[DFT-r2SCAN] Sc3TaFe8 (space group R3m, #160): states at the Fermi level per eV per atom of its element (Sc 3d) = 0.17, states at the Fermi level per eV per atom of its element (Ta 5d) = 0.42, states at the Fermi level per eV per atom of its element (Fe 3d) = 0.28
[DFT-r2SCAN] La3RhO6 (space group R-3): r2SCAN gap without the coupling = 1.72 eV